1. SnZnGe₂O₇ in No. 5: DFT-HSE06 lattice parameter a 6.667 Å, b 8.507 Å, lattice parameter c 4.923 Å
2. NbSeI₃ in No. 15: r²SCAN+D3(BJ) lattice parameter a 7.140 Å, b 14.06 Å, lattice parameter c 13.75 Å
3. GaCu₄La in No. 216: DFT-r2SCAN lattice parameter a 7.233 Å
4. WZ GaAs, sulfur-on-arsenic substitution (S(As)), 1/24 substitution: DFT-r2SCAN lattice parameter a 4.004 Å, lattice parameter c 6.575 Å, mean dopant–neighbour distance over the 4 closest atoms 2.484 Å, ΔV_atom/V_atom 0.413 %
5. Nb₂Si₃C₅ in No. 156, antimony-on-silicon substitution (Sb(Si)) (site 3 of 3), 8.33% Sb-doped: DFT-r2SCAN lattice parameter a 3.194 Å, lattice parameter c 13.75 Å, mean dopant–neighbour distance over the 4 closest atoms 2.095 Å, ΔV_atom/V_atom 2.031 %
6. Mg6LaCu2 in P4/mmm, Au substituting for Mg (site 2 of 3), 1 in 24: DFT-r2SCAN lattice parameter a 4.292 Å, lattice parameter c 10.44 Å, mean dopant–neighbour distance over the 12 closest atoms 3.042 Å, ΔV_atom/V_atom -1.757 %
7. scheelite-type MoSrO₄, tantalum-on-molybdenum substitution (Ta(Mo)), 1/4 substitution: DFT-r2SCAN lattice parameter a 5.433 Å, lattice parameter c 11.92 Å, mean dopant–neighbour distance over the 4 closest atoms 1.861 Å, ΔV_atom/V_atom 0.235 %
8. As₄Se₃ in No. 166, bismuth-on-selenium substitution (Bi(Se)) (6-fold site), 1/21 substitution: r²SCAN+D3(BJ) lattice parameter a 3.754 Å, lattice parameter c 40.43 Å, mean dopant–neighbour distance over the 6 closest atoms 2.856 Å, ΔV_atom/V_atom 2.615 %